Relaxed structures from a DFT study of a Si vacancy near the interface of SiO2 on 4H-SiC(1-100)

They can include metastable forms and reference structures, such as a clean host or a free molecule. Learned potentials proposed many of the starting structures, and made any amorphous part.

A periodic cell (C80H4O69Si111, charge -4), relaxed in r2SCAN:
264
Lattice="12.3112 0 0 0 10.0772 0 -0.1149 0.7693 25.09" pbc="T T T"
C 4.576 7.2 0.149
Si 7.558 5.151 0.231
Si 4.581 5.268 0.223
C 7.771 7.069 0.167
C 1.484 7.184 0.237
H 3.053 10.031 0.162
Si 1.494 5.289 0.318
Si 10.727 5.136 0.374
C 10.745 7.028 0.38
Si 6.159 7.802 1.026
Si 3.099 2.77 1.149
C 9.144 4.542 1.141
C 6.063 4.775 1.089
Si 3.071 7.781 1.116
C 6.165 9.692 1.106
Si 9.139 2.68 1.246
Si 12.302 2.654 1.168
C 12.302 4.545 1.171
C 3.031 4.683 1.187
Si 9.203 7.774 1.173
Si 12.28 7.771 1.178
C 3.047 9.632 1.187
C 9.203 9.644 1.169
C 12.237 9.645 1.2
Si 1.521 0.225 2.022
Si 4.62 0.285 1.979
C 1.515 2.108 2.027
Si 7.65 0.244 2.053
Si 10.706 0.214 2.08
C 4.416 2.053 2.095
C 10.774 2.1 2.069
C 7.812 2.008 2.178
Si 6.106 5.219 2.814
Si 9.16 5.211 2.902
Si 12.285 5.206 2.94
Si 3.063 5.256 2.934
C 9.201 7.117 2.943
C 12.287 7.113 2.947
C 3.058 7.152 2.921
C 6.146 7.157 2.881
Si 4.59 2.707 3.724
Si 1.531 2.711 3.802
Si 7.651 2.699 3.776
Si 10.734 2.707 3.822
C 1.513 4.608 3.846
C 4.586 4.615 3.814
C 7.642 4.604 3.81
C 10.728 4.603 3.821
Si 10.736 7.749 3.813
Si 1.524 7.766 3.803
Si 4.62 7.785 3.767
Si 7.647 7.76 3.796
C 7.667 9.623 3.85
C 1.507 9.652 3.822
C 4.6 9.652 3.807
C 10.735 9.636 3.856
Si 3.069 0.221 4.665
Si 6.127 0.202 4.673
Si 9.187 0.214 4.703
Si 12.282 0.203 4.699
C 3.041 2.106 4.739
C 6.117 2.088 4.703
C 12.286 2.096 4.722
C 9.219 2.102 4.768
Si 1.509 5.235 5.6
Si 4.59 5.233 5.556
Si 7.656 5.229 5.558
Si 10.733 5.232 5.58
C 1.512 7.133 5.613
C 4.595 7.132 5.587
C 7.669 7.122 5.603
C 10.744 7.127 5.612
Si 6.124 2.709 6.433
Si 3.038 2.717 6.467
Si 9.218 2.716 6.494
Si 12.277 2.715 6.476
C 3.05 4.609 6.51
C 6.119 4.599 6.474
C 9.206 4.608 6.498
C 12.267 4.607 6.508
Si 3.063 7.757 6.465
Si 6.133 7.757 6.455
Si 9.201 7.756 6.473
Si 12.279 7.755 6.483
C 3.046 9.644 6.484
C 6.132 9.642 6.489
C 9.213 9.643 6.509
C 12.28 9.642 6.502
C 4.588 2.089 7.343
Si 4.59 10.271 7.336
C 1.489 2.091 7.385
C 7.665 2.09 7.371
C 10.759 2.099 7.428
Si 1.508 10.275 7.359
Si 7.669 10.275 7.354
Si 10.747 10.279 7.381
Si 6.122 5.232 8.218
Si 3.053 5.233 8.27
Si 9.207 5.238 8.252
Si 12.26 5.234 8.271
C -0.039 7.129 8.297
C 3.058 7.129 8.283
C 6.143 7.125 8.256
C 9.211 7.132 8.28
Si 1.483 2.706 9.128
Si 4.593 2.712 9.072
Si 7.663 2.715 9.114
C 7.655 4.604 9.11
Si 4.621 7.742 9.133
Si 1.512 7.753 9.147
Si 7.674 7.757 9.144
C 4.595 9.625 9.132
Si 10.754 2.722 9.189
C 1.486 4.598 9.164
C 4.608 4.602 9.18
C 10.727 4.615 9.227
Si 10.73 7.759 9.176
C 1.498 9.639 9.166
C 7.68 9.642 9.156
C 10.756 9.647 9.187
C 3.051 2.055 9.929
C 6.108 2.078 9.974
C 9.195 2.087 10.04
Si 3.059 10.235 10.001
Si 6.128 10.271 9.989
Si 9.215 10.281 10.042
C -0.015 2.107 10.137
Si -0.025 10.28 10.081
Si 7.648 5.241 10.842
Si 1.481 5.243 10.914
C 1.516 7.134 10.945
C 4.663 7.121 10.942
Si 4.646 5.227 10.973
Si 10.716 5.265 11.016
C 7.68 7.14 10.951
C 10.712 7.158 11.008
Si 3.033 2.705 11.613
Si 6.068 2.682 11.71
Si 9.207 2.692 11.797
C 3.032 4.593 11.756
C 9.12 4.57 11.788
Si 3.109 7.703 11.776
Si -0.031 7.769 11.814
Si 6.173 7.806 11.834
C 3.072 9.575 11.805
C 6.137 9.681 11.774
Si -0.018 2.759 11.934
C 6.206 4.556 11.87
C -0.048 4.656 11.943
Si 9.175 7.822 11.877
C -0.022 9.632 11.897
C 9.219 9.7 11.85
C 4.515 2.097 12.602
C 7.601 2.123 12.643
C 1.61 2.057 12.662
C 10.731 2.094 12.736
Si 1.565 10.229 12.687
Si 4.589 10.282 12.653
Si 7.647 10.333 12.676
Si 10.759 10.297 12.794
O 8.697 4.946 13.168
O 3.277 6.932 13.242
O 12.24 7.112 13.328
Si 2.987 5.34 13.449
Si 7.15 4.451 13.521
O 6.382 7.503 13.477
O 8.977 7.57 13.523
Si 0.083 5.512 13.615
H 10.659 2.48 13.761
O 7.307 2.841 13.903
O 2.122 2.52 13.972
Si 3.765 2.78 14.126
H 4.621 9.833 14.063
O 1.563 5.253 14.207
O 1.713 9.732 14.231
O 7.611 9.728 14.202
O 3.998 4.409 14.339
Si 7.658 8.097 14.344
O 10.819 9.834 14.379
O 11.391 5.099 14.819
O 6.645 5.121 14.873
O 4.203 2.084 15.496
O 2.794 7.747 15.733
Si 1.758 9.002 15.663
O 7.656 7.814 15.941
Si 11.186 9.406 15.899
O 0.236 8.512 15.967
O 11.042 3.08 16.442
Si 11.339 4.672 16.376
Si 6.109 5.165 16.39
O 5.074 6.415 16.458
O 9.959 8.665 16.613
O 11.527 0.606 16.813
Si 3.983 7.532 16.832
O 2.275 10.094 16.759
Si 4.19 2.843 16.924
O 5.482 3.788 16.969
O 2.952 3.869 17.096
O 10.114 5.423 17.094
O 4.62 9.034 17.083
O 0.446 4.923 17.157
O 7.416 5.272 17.282
Si 8.509 8.337 17.263
Si 11.712 2.029 17.48
O 0.956 2.417 17.704
Si 3.583 10.144 17.734
O 4.161 1.573 17.937
Si 1.537 3.926 17.865
Si 8.798 5.503 18.043
O 7.777 9.612 17.989
O 3.23 7.111 18.202
O 8.695 7.119 18.351
O 11.053 2.162 18.931
O 8.893 4.312 19.144
O 3.187 9.581 19.196
O 1.827 4.322 19.39
Si 8.034 10.164 19.549
Si 3.362 7.996 19.57
O 9.62 9.772 19.606
O 7.905 1.752 19.798
O 4.88 7.762 20.039
O 11.752 8.155 20.282
Si 8.56 3.219 20.359
Si 11.306 2.153 20.546
O 2.125 7.571 20.48
O 7.033 9.269 20.498
Si 10.716 9.348 20.732
Si 1.238 4.343 20.917
O 0.221 3.083 21.005
O 0.398 5.736 21.037
O 11.584 10.702 20.996
O 9.926 2.764 21.102
Si 0.634 7.343 21.083
Si 6.115 7.998 21.085
O 6.959 6.617 21.177
O 7.799 4.164 21.433
O 9.735 8.934 21.913
O 2.461 4.161 21.957
Si 7.807 5.632 22.194
O 9.256 6.419 22.293
O 5.388 8.151 22.487
O 0.594 7.932 22.555
Si 9.388 7.871 23.068
O 2.916 8.924 23.074
Si 2.781 4.518 23.542
Si 4.463 8.867 23.62
O 5.048 10.351 23.634
O 7.326 5.49 23.71
Si 1.407 8.796 23.665
O 0.757 10.306 23.678
O 7.679 0.87 23.832
O 4.094 5.456 23.766
O 8.005 8.236 23.839
O 10.498 0.863 23.874
O 1.466 5.443 23.887
H 10.681 5.495 24.049
O 10.663 8.101 24.038
O 5.77 2.74 24.29
Si 6.12 1.254 24.446
Si 11.971 1.042 24.577
Si 9.052 1.211 24.599
O 2.799 3.268 24.581
O -0.096 2.659 24.764
O 9.139 2.829 24.819

A periodic cell (C80H4O69Si111, charge -3, net moment 1 μB), relaxed in r2SCAN:
264
Lattice="12.3112 0 0 0 10.0772 0 -0.1149 0.7693 25.09" pbc="T T T"
C 4.579 7.203 0.147
Si 7.554 5.135 0.226
Si 4.573 5.276 0.21
C 7.767 7.06 0.176
C 1.484 7.19 0.235
H 3.057 10.036 0.166
Si 1.485 5.299 0.308
Si 10.724 5.13 0.369
C 10.744 7.024 0.378
Si 6.161 7.783 1.034
Si 3.074 2.8 1.099
C 9.139 4.537 1.142
C 6.045 4.757 1.092
Si 3.07 7.777 1.113
C 6.176 9.67 1.126
Si -0.005 2.652 1.163
Si 9.137 2.679 1.247
C 12.302 4.542 1.168
C 3.026 4.689 1.179
Si 9.203 7.765 1.177
Si 12.278 7.768 1.177
C 3.051 9.637 1.191
C 9.201 9.64 1.169
C 12.237 9.644 1.197
Si 1.516 0.213 2.024
Si 4.639 0.232 1.975
C 1.543 2.102 2.026
Si 7.662 0.23 2.069
Si 10.709 0.207 2.082
C 4.426 2.059 2.075
C 10.778 2.094 2.071
C 7.797 2.002 2.18
Si 6.11 5.219 2.821
Si 9.163 5.209 2.904
Si 12.284 5.205 2.939
Si 3.06 5.257 2.933
C 6.149 7.149 2.883
C 9.204 7.113 2.945
C 12.289 7.11 2.945
C 3.06 7.15 2.918
Si 1.531 2.714 3.802
Si 4.608 2.731 3.767
Si 7.664 2.697 3.787
Si 10.74 2.705 3.825
C 1.515 4.607 3.843
C 4.588 4.618 3.814
C 7.644 4.6 3.81
C 10.731 4.599 3.819
Si 10.739 7.744 3.817
Si 1.523 7.76 3.806
Si 4.622 7.776 3.769
Si 7.654 7.753 3.803
C 1.507 9.648 3.82
C 4.599 9.655 3.802
C 7.671 9.618 3.856
C 10.737 9.632 3.855
Si 3.065 0.206 4.674
Si 6.133 0.198 4.682
Si 9.194 0.207 4.712
Si 12.283 0.198 4.703
C -0.018 2.093 4.717
C 3.055 2.099 4.713
C 6.125 2.088 4.705
C 9.224 2.097 4.767
Si 1.511 5.234 5.603
Si 4.594 5.237 5.565
Si 7.661 5.227 5.564
Si 10.736 5.231 5.582
C 1.515 7.131 5.61
C 4.599 7.134 5.583
C 7.673 7.119 5.603
C 10.748 7.124 5.612
Si 6.132 2.71 6.444
Si -0.03 2.713 6.476
Si 3.049 2.715 6.462
Si 9.223 2.715 6.497
C 3.055 4.607 6.504
C 6.122 4.599 6.473
C 9.21 4.605 6.496
C 12.271 4.605 6.504
Si -0.03 7.752 6.487
Si 3.065 7.754 6.469
Si 6.139 7.754 6.46
Si 9.206 7.753 6.478
C -0.027 9.64 6.5
C 3.05 9.642 6.481
C 6.135 9.641 6.487
C 9.217 9.64 6.51
C 4.593 2.087 7.339
Si 4.595 10.269 7.341
C 1.501 2.089 7.371
C 7.67 2.088 7.369
C 10.765 2.097 7.424
Si 1.511 10.272 7.362
Si 7.675 10.272 7.359
Si 10.752 10.276 7.386
Si 6.126 5.231 8.223
Si 3.056 5.231 8.272
Si 9.211 5.237 8.255
Si 12.264 5.233 8.273
C -0.036 7.127 8.294
C 3.063 7.127 8.279
C 6.147 7.124 8.254
C 9.214 7.13 8.279
Si 1.49 2.704 9.125
Si 4.597 2.711 9.075
Si 7.667 2.714 9.117
C 7.658 4.603 9.109
Si 4.625 7.74 9.136
Si 1.515 7.751 9.148
Si 7.678 7.755 9.147
C 4.598 9.624 9.13
Si 10.759 2.72 9.189
C 1.491 4.596 9.159
C 4.611 4.601 9.177
C 10.73 4.613 9.223
Si 10.733 7.756 9.179
C 1.503 9.637 9.162
C 7.683 9.64 9.154
C 10.76 9.645 9.185
C 3.056 2.054 9.925
C 6.112 2.077 9.971
C 9.2 2.086 10.036
Si 3.063 10.234 10.003
Si 6.131 10.269 9.992
Si 9.219 10.28 10.044
C -0.008 2.105 10.128
Si -0.021 10.278 10.081
Si 7.651 5.24 10.844
Si 1.485 5.241 10.915
C 1.52 7.132 10.941
C 4.666 7.119 10.939
C 7.683 7.139 10.949
Si 4.649 5.225 10.976
Si 10.72 5.264 11.017
C 10.715 7.157 11.005
Si 3.037 2.704 11.613
Si 6.071 2.681 11.712
Si 9.211 2.692 11.797
C 3.035 4.592 11.754
C 9.123 4.568 11.786
Si 3.112 7.702 11.776
Si -0.028 7.768 11.814
Si 6.176 7.806 11.834
C 3.075 9.574 11.802
C 6.14 9.68 11.772
C 9.222 9.699 11.848
Si -0.013 2.758 11.931
C 6.209 4.555 11.868
C -0.044 4.654 11.938
Si 9.178 7.821 11.878
C -0.018 9.631 11.893
C 4.518 2.095 12.6
C 7.605 2.121 12.641
C 1.614 2.055 12.659
C 10.736 2.092 12.729
Si 1.569 10.227 12.688
Si 4.593 10.281 12.654
Si 7.65 10.332 12.677
Si 10.762 10.295 12.793
O 8.699 4.947 13.165
O 3.28 6.93 13.239
O 12.245 7.111 13.325
Si 7.153 4.451 13.523
Si 2.99 5.338 13.451
O 6.385 7.501 13.474
O 8.978 7.569 13.521
Si 0.084 5.51 13.615
H 10.667 2.481 13.755
O 7.31 2.84 13.899
O 2.125 2.52 13.966
Si 3.768 2.778 14.127
H 4.625 9.83 14.063
O 1.564 5.25 14.205
O 1.715 9.73 14.229
O 7.612 9.726 14.2
O 4.002 4.407 14.336
Si 7.659 8.095 14.344
O 10.819 9.83 14.374
O 11.385 5.095 14.809
O 6.647 5.121 14.874
O 4.205 2.082 15.495
O 2.794 7.747 15.732
Si 1.757 9.002 15.664
O 7.654 7.813 15.94
Si 11.185 9.407 15.898
O 0.235 8.513 15.965
O 11.03 3.085 16.443
Si 11.332 4.676 16.369
Si 6.107 5.166 16.391
O 5.073 6.416 16.456
O 9.956 8.668 16.611
O 11.524 0.61 16.806
Si 3.982 7.533 16.831
O 2.274 10.096 16.757
Si 4.189 2.843 16.924
O 5.48 3.789 16.969
O 2.95 3.868 17.087
O 0.443 4.928 17.142
O 10.111 5.433 17.088
O 4.619 9.035 17.086
O 7.413 5.274 17.285
Si 8.507 8.341 17.26
Si 11.706 2.032 17.475
O 0.948 2.422 17.699
Si 3.58 10.147 17.733
Si 1.532 3.931 17.848
O 4.158 1.575 17.939
Si 8.796 5.512 18.038
O 7.774 9.619 17.982
O 3.23 7.11 18.202
O 8.691 7.127 18.352
O 11.047 2.156 18.929
O 8.894 4.325 19.146
O 3.182 9.583 19.195
O 1.816 4.334 19.375
Si 8.025 10.174 19.537
Si 3.351 7.999 19.566
O 9.609 9.779 19.61
O 7.898 1.761 19.793
O 4.862 7.762 20.058
Si 8.558 3.227 20.349
O 11.734 8.161 20.291
Si 11.299 2.156 20.541
O 2.111 7.576 20.475
O 7.024 9.278 20.49
Si 10.701 9.357 20.736
Si 1.223 4.351 20.894
O 0.217 3.084 21.001
O 0.383 5.74 21.033
O 11.569 10.708 21.009
O 9.92 2.772 21.1
Si 0.622 7.347 21.075
Si 6.11 8.011 21.078
O 6.951 6.627 21.186
O 7.791 4.166 21.433
O 2.453 4.177 21.937
O 9.718 8.943 21.921
Si 7.799 5.633 22.189
O 9.246 6.42 22.309
O 5.408 8.185 22.495
O 0.594 7.928 22.555
Si 9.38 7.875 23.07
O 2.918 8.931 23.079
Si 2.768 4.539 23.509
Si 4.464 8.88 23.616
O 7.312 5.48 23.709
Si 1.404 8.797 23.654
O 0.754 10.307 23.677
O 5.028 10.377 23.662
O 7.649 0.908 23.849
O 4.089 5.463 23.757
O 10.488 0.865 23.879
O 1.458 5.456 23.879
O 8.002 8.242 23.859
H 10.677 5.488 24.045
O 10.659 8.101 24.04
Si 6.104 1.25 24.492
O 5.705 2.737 24.482
Si 11.965 1.04 24.57
Si 9.043 1.216 24.601
O 2.79 3.282 24.552
O -0.091 2.656 24.765
O 9.135 2.832 24.822

A periodic cell (C80H4O69Si111, charge +2), relaxed in r2SCAN:
264
Lattice="12.3112 0 0 0 10.0772 0 -0.1149 0.7693 25.09" pbc="T T T"
Si 4.463 5.305 0.132
Si 7.567 5.05 0.175
C 7.728 7.012 0.232
C 1.484 7.206 0.233
C 4.613 7.226 0.153
H 3.022 10.052 0.171
Si 1.444 5.319 0.294
Si 10.717 5.11 0.351
C 10.722 7.015 0.368
C 5.629 2.866 0.986
C 5.981 4.355 1.048
Si 2.977 2.836 1.068
Si 3.047 7.78 1.135
Si 6.17 7.762 1.067
Si 12.304 2.66 1.153
C 9.103 4.505 1.176
C 12.28 4.538 1.173
C 3.004 4.707 1.169
Si 9.197 7.702 1.217
Si 12.272 7.755 1.183
C 9.192 9.63 1.199
C 12.23 9.638 1.184
C 3.057 9.659 1.195
C 6.199 9.719 1.22
Si 9.221 2.686 1.372
C 4.656 2.211 1.892
Si 1.501 0.193 2.042
Si 4.603 0.239 2.018
C 1.55 2.091 2.02
Si 10.747 0.16 2.119
C 10.78 2.055 2.111
Si 7.719 0.087 2.165
C 6.157 7.082 2.838
Si 6.088 5.161 2.877
Si 9.188 5.207 2.942
Si 3.034 5.265 2.947
C 3.057 7.147 2.912
C 12.291 7.1 2.94
Si 12.283 5.202 2.954
C 9.22 7.092 2.966
Si 1.536 2.713 3.817
Si 4.604 2.748 3.777
Si 7.74 2.669 3.83
C 1.515 4.598 3.836
C 4.576 4.612 3.807
C 7.647 4.552 3.774
C 10.736 4.58 3.823
Si 1.516 7.748 3.832
Si 4.604 7.748 3.779
Si 7.675 7.691 3.827
C 1.51 9.637 3.814
C 4.607 9.659 3.787
Si 10.788 2.696 3.872
Si 10.765 7.718 3.857
C 7.688 9.602 3.89
C 10.752 9.605 3.864
C 6.155 2.066 4.618
Si -0.01 0.176 4.739
Si 3.057 0.184 4.7
Si 6.128 0.174 4.721
C 0.009 2.075 4.717
C 3.085 2.081 4.657
C 9.246 2.053 4.732
Si 9.241 0.156 4.773
Si 1.512 5.226 5.624
Si 4.591 5.233 5.595
Si 7.666 5.199 5.6
Si 10.75 5.217 5.614
C 1.52 7.119 5.604
C 4.607 7.129 5.561
C 7.676 7.095 5.589
C 10.759 7.105 5.617
Si -0.012 2.703 6.501
Si 3.066 2.705 6.463
Si 6.151 2.7 6.451
Si 9.229 2.697 6.518
C -0.03 4.59 6.5
C 3.062 4.594 6.488
C 6.125 4.582 6.454
C 9.213 4.582 6.481
Si -0.019 7.736 6.518
Si 3.065 7.742 6.488
Si 6.14 7.736 6.481
Si 9.222 7.726 6.508
C -0.017 9.624 6.501
C 3.058 9.631 6.47
C 6.142 9.626 6.477
C 9.228 9.615 6.52
C 1.524 2.076 7.35
C 4.612 2.071 7.302
C 7.677 2.071 7.346
C 10.77 2.079 7.399
Si 1.521 10.258 7.386
Si 4.599 10.252 7.362
Si 7.683 10.253 7.386
Si 10.768 10.256 7.417
Si 6.13 5.217 8.243
C 6.152 7.11 8.239
Si -0.039 5.222 8.296
Si 3.062 5.219 8.29
Si 9.217 5.221 8.278
C -0.028 7.113 8.291
C 3.071 7.114 8.264
C 9.219 7.111 8.272
Si 1.505 2.694 9.135
Si 4.609 2.701 9.08
Si 7.672 2.701 9.133
C 1.501 4.583 9.15
C 7.663 4.587 9.096
Si 4.629 7.727 9.15
C 4.606 9.611 9.119
C 7.688 9.627 9.146
Si 10.765 2.708 9.201
C 4.616 4.588 9.162
C 10.737 4.599 9.212
Si 1.524 7.739 9.164
Si 7.683 7.741 9.162
Si 10.741 7.742 9.199
C 1.514 9.626 9.155
C 10.768 9.63 9.182
C 3.07 2.043 9.909
C 6.12 2.064 9.957
C 9.206 2.074 10.021
Si 3.072 10.223 10.019
Si 6.137 10.258 10.004
C 0 2.093 10.107
Si -0.011 10.266 10.096
Si 9.226 10.267 10.058
Si 1.493 5.231 10.928
Si 7.653 5.23 10.854
C 1.528 7.122 10.934
C 4.671 7.109 10.928
C 7.687 7.128 10.937
Si 4.656 5.215 10.991
Si 10.728 5.254 11.031
C 10.72 7.146 10.998
Si 3.049 2.696 11.618
Si 6.074 2.672 11.721
C 3.043 4.584 11.747
Si 9.218 2.681 11.804
C 9.129 4.557 11.778
Si 3.118 7.694 11.784
Si -0.021 7.761 11.819
Si 6.18 7.797 11.837
C 3.083 9.565 11.796
C 6.145 9.67 11.764
C 9.228 9.689 11.84
Si -0.003 2.752 11.936
C 6.213 4.545 11.857
C -0.035 4.646 11.928
Si 9.182 7.812 11.886
C -0.01 9.623 11.884
C 1.622 2.044 12.65
C 4.525 2.084 12.594
C 7.612 2.111 12.633
C 10.745 2.083 12.717
Si 1.577 10.216 12.697
Si 4.6 10.271 12.662
Si 7.655 10.324 12.681
Si 10.769 10.288 12.798
O 8.701 4.942 13.146
O 3.29 6.922 13.235
O 12.248 7.101 13.317
Si 7.159 4.446 13.533
Si 2.997 5.33 13.463
O 6.385 7.486 13.46
O 8.974 7.555 13.512
Si 0.085 5.502 13.622
H 10.675 2.476 13.742
O 2.133 2.519 13.947
O 7.312 2.831 13.884
Si 3.777 2.768 14.134
H 4.635 9.81 14.065
O 1.567 5.239 14.198
O 1.728 9.705 14.221
O 7.611 9.713 14.191
O 4.016 4.397 14.326
Si 7.654 8.083 14.342
O 10.822 9.819 14.363
O 11.366 5.075 14.783
O 6.648 5.124 14.868
O 4.21 2.073 15.498
Si 1.755 9.001 15.676
O 2.785 7.741 15.762
O 7.64 7.809 15.934
Si 11.18 9.414 15.898
O 0.229 8.526 15.971
Si 11.311 4.697 16.357
Si 6.101 5.17 16.389
O 10.975 3.117 16.476
O 5.072 6.422 16.453
O 9.945 8.68 16.603
O 2.274 10.114 16.748
O 11.496 0.631 16.794
Si 3.988 7.536 16.844
Si 4.192 2.846 16.925
O 5.476 3.797 16.969
O 2.939 3.86 17.078
O 0.436 4.947 17.103
O 10.113 5.499 17.07
O 4.618 9.038 17.111
Si 8.493 8.366 17.235
O 7.411 5.282 17.28
Si 11.667 2.046 17.472
O 0.904 2.441 17.716
Si 3.578 10.166 17.724
Si 1.511 3.942 17.805
O 4.163 1.586 17.949
O 7.764 9.667 17.936
Si 8.794 5.566 18.004
O 3.274 7.106 18.244
O 8.658 7.17 18.356
O 11.001 2.133 18.941
O 8.909 4.404 19.153
O 3.162 9.613 19.195
O 1.769 4.369 19.346
Si 7.989 10.246 19.462
Si 3.3 8.039 19.566
O 9.552 9.818 19.637
O 7.865 1.827 19.75
O 4.747 7.81 20.249
Si 8.54 3.28 20.285
O 11.631 8.18 20.397
O 6.977 9.367 20.44
Si 11.24 2.179 20.537
O 2.031 7.634 20.46
Si 1.157 4.36 20.831
Si 10.617 9.407 20.767
O 0.166 3.099 21.015
O 11.479 0.669 21.096
O 9.864 2.819 21.109
O 0.344 5.753 21.064
Si 0.569 7.359 21.065
Si 6.077 8.154 21.08
O 6.878 6.753 21.315
O 7.733 4.214 21.399
O 2.403 4.17 21.905
O 9.611 9.013 21.98
Si 7.758 5.664 22.137
O 9.203 6.428 22.369
O 0.622 7.893 22.589
O 5.527 8.566 22.556
Si 9.338 7.894 23.071
O 2.924 9.056 23.148
Si 2.698 4.537 23.434
Si 1.383 8.822 23.632
Si 4.462 9.049 23.629
O 7.277 5.423 23.699
O 4.047 5.463 23.717
O 0.707 10.321 23.671
O 10.419 0.95 23.926
O 7.542 1.033 23.911
O 1.416 5.426 23.9
O 4.881 10.651 23.881
H 10.619 5.443 24.037
O 7.973 8.226 23.956
O 10.626 8.115 24.052
O 2.858 3.292 24.528
Si 11.941 1.055 24.559
Si 9 1.219 24.648
Si 6.117 1.229 24.674
O 12.192 2.673 24.768
O 8.893 2.819 24.997
O 5.954 2.942 25.035
